Calculated properties

Cr2XeF10 (P-1); HSE; calculated bandgap in the monolayer limit 2.67 eV
monoclinic Ta₂WS₆ (C2/m); r2SCAN+rVV10; calculated bandgap in the monolayer limit 0.00 eV